a-InGaZnO (In:Ga:Zn = 2:1:3), Ga atom (bonded to 4 O; to 5 O without the defect; 2.57 Å from the defect) at an O vacancy (charge +2; the missing O was bonded to 1 In, 1 Ga and 2 Zn; nearest metals Zn at 2.1 Å, Zn at 2.1 Å, In at 2.4 Å, Ga at 2.6 Å and In at 3.0 Å)
functional: LAK on r2SCAN geometries
remark: such values missed their lab check; a learned potential made the glass
gallium-71 quadrupolar coupling C_Q: 24.9 MHz

Ru(0001), with a quarter layer of O in hcp hollows (2×2), surface Ru atom (bonded to O and 9 Ru, and to Cl of the adsorbate; 1.1 Å below the adsorbate-free surface's top heavy atom; one of 2 alike) beside intact adsorbed BCl3, coverage 0.99 per nm²
functional: r2SCAN on r2SCAN+rVV10 geometries
remark: at best metastable, as a reacted form is lower
Bader charge on Ru in the ground state: 0.32 e
Q$_{Bader}$ of Ru (final state, incl. core-hole charge): 0.00 e

cubic BAs (No. 216), H–As complex (H$_{\mathrm{i}}$–As$_{\mathrm{B}}$), lowest-energy structure taken separately for each charge
functional: HSE06 hybrid DFT
remark: not checked against measurements
lowest eigenvalue of the elastic dipole tensor in charge state -1, with the Fermi level at the VBM (positive for lattice expansion): 17.3 eV
intermediate principal double-force moment of the defect (elastic dipole, positive = expansive), charge -1, Fermi level at the top of the valence band: 18.8 eV
elastic dipole tensor, max. principal value (q = -1, E$_F$ at VBM, > 0 for expansion): 18.8 eV

hydroxylated α-cristobalite SiO$_2$(101) with 4.9 single silanols per nm², reaction O-SiCl3* + H2O + H2O → O-SiCl2(OH)* + HCl + H2O (co-reactant's ligand exchange; following O-H* + SiCl4 → O-SiCl3* + HCl; the grafted Si is bonded to one O of the surface), 1.63 nm² simulation cell
functional: r2SCAN+rVV10
remark: this method missed its lab check on barriers; a higher saddle may lie on the way
activation barrier relative to the adsorbed state: 0.62 eV
saddle-point energy relative to the separated reactants: -0.93 eV
backward barrier from an intermediate: 0.47 eV
ΔE‡_overall, largest rise from any state to a subsequent one, desorption step included: 1.41 eV

gas-phase reaction SiI2 → SiI + I
functional: PBE0-D3(BJ)
BDE at 298 K: 272.4 kJ mol⁻¹
reaction entropy at a temperature of 298 K and a pressure of 1 bar: 114 J/(mol K)

AlTa$_2$C (No. 194), migration of the H interstitial, tunneling neglected, along the fastest diffusion direction, which lies in the (001) plane
functional: r2SCAN+rVV10 + harmonic transition-state theory on rescaled r2SCAN geometries and vibrations
remark: not checked against measurements
log10 of the diffusion coefficient in m²/s at 100 °C: -13.4
log10 of the diffusion coefficient in m²/s at 400 °C: -10.3
log10 of the diffusion coefficient in m²/s at 800 °C: -8.8
apparent activation energy of the diffusion coefficient at 400 °C: 0.52 eV
log₁₀ of the diffusivity prefactor in m²/s at 400 °C: -6.3

w-AlN, vacancy–B complex (V$_{\mathrm{Al}}$–B$_{\mathrm{Al}}$), charge 0, spin 3/2, about C1 symmetry, nucleus: N with 3 Al at 1.86 to 1.88 Å, 3.51 Å from the atom with the most spin
functional: r2SCAN on HSE06 geometries
remark: in a test radical the isotropic part was over 25% off the all-electron value
¹⁴N Fermi contact hyperfine constant: 16.4 MHz
¹⁴N anisotropic hyperfine constant b (A∥ = a + 2b): 10.7 MHz

the gas-phase ligand exchange MoOF4 + BH3 → MoH(O)F3 + BH2F
functional: r2SCAN-D4//ωB97X-D3(BJ)
remark: not checked against measurements
Δ$_r$H(298 K): -21.3 kJ mol⁻¹